First-principles data

Crystal  Space group  Case  Method  Calculated band gap [eV]  measured
trigonal W2Ir3Ru3  P-3m1  at the lattice parameters of Nb2Ir3Ru3  HSE12s+SOC  0.00  -
tetragonal Ba5Bi2O2  P4/mmm  -  TPSSh  0.67  -
Sc5Pt4Li  P4/mmm  -2.4% biaxial strain in the (001) plane  LDA (VWN)  0.00  -
orthorhombic BaSr3O8  Fmmm  uniaxially strained by -1% along [001]  evGW0@PBEsol  5.22  -
monoclinic SrTa2O6  C2/m  +1% (100) biaxial strain  PBE0  6.46  unstrained SrTa2O6 (phase not stated): band gap = 4.4 eV (powder)
monoclinic MgSnP2O8  C2/m  +1% (010) biaxial strain, out-of-plane dimension fixed  B3PW91  5.11  -
tetragonal HfPd  P4/nmm  -  HSE06  0.00  -
HfVSn2S8  P3m1  +1% biaxial strain in the (0001) plane, other dimensions held  r2SCAN+D3(BJ)  0.00  -